low-density amorphous structure of InGaZnO4 at 5.24 grams per cubic centimetre, Ga atom (bonded to 4 O; 3.97 Å from the defect) at interstitial H (charge -1; as a hydroxyl; nearest metals Zn at 2.5 Å, In at 2.5 Å, In at 2.6 Å, Zn at 2.6 Å and In at 3.6 Å) | r2SCAN meta-GGA (remark: such values missed their lab check; a learned potential made the glass; metals trap two of the electrons, and in HSE06 such forms are almost never as stable as charge +1; includes a lasting rearrangement of the glass) | nuclear quadrupole coupling constant C_Q of ⁷¹Ga: -13.7 MHz | EFG asymmetry parameter η: 0.71